DFT results

| compound | case | functional | remark | result |
|---|---|---|---|---|
| reaction cyclo[CH(SiH)CHCHCHCH]* → (Cp)* + SiH* on Sc/Si-terminated ScSi(010) (axes c < a < b) | - | r2SCAN+rVV10//rev-vdW-DF2 | not checked against measurements; the program warned about an electronic state | reaction energy (each species adsorbed separately) -1.44 eV |
| OH⁻-induced splitting of Si(OH)₂F-OSiH₃ (SiO₂ model cluster) at its Si–O bond under aqueous conditions | no further explicit waters, etchant at 1 mol/L, associative path | DLPNO-CCSD(T)/CBS//B3LYP-D4 plus ωB97M-V/SMD solvation | this method missed its lab check; the change with temperature is unreliable; with so few waters the separated reactants lie too high, so the etchant seems too reactive | log10 of the Eyring rate per bond in s⁻¹ (80 °C, 1 mol/L of etchant) 4.2 |